K2Zr(PO4)2 (P-3); r²SCAN+rVV10; magnetic moment: 0.0 μB/atom
EuAu2 intermetallic (P6/mmm, hexagonal); PBE; magnetic moment: 2.3 μB/atom
TiOF (Pmn21, orthorhombic); r2SCAN; magnetic moment: 0.3 μB/atom
strontium actinium copper hydride (SrAcCuH6) (P3m1, trigonal); r²SCANh; magnetic moment: 0.0 μB/atom